1. amorphous-phase InGaZnO4, O atom (of a hydroxyl; neighbours Ga at 1.92 Å (which has 4 O), In at 2.21 Å (6 O), Zn at 2.29 Å (5 O); H at 0.982 Å; 0.98 Å from the defect) at interstitial H (charge +1; as a hydroxyl; nearest metals Zn at 2.2 Å, Ga at 2.3 Å, In at 2.4 Å, In at 2.6 Å and Zn at 2.7 Å), 1 eV broadening, energies calibrated against the measured ZnO peak: r2SCAN with a full core hole (remark: such values missed their lab check; a learned potential made the glass) O K-edge XANES onset energy at σ = 0.25 Mb 533.89 eV, centre of gravity of the oxygen K-edge X-ray absorption spectrum over 528–548 eV 539.37 eV, O K-edge XAS peak position (1st of 2 peaks) 536.6 eV, O K-edge absorption peak energy (2nd of 2 peaks) 539.9 eV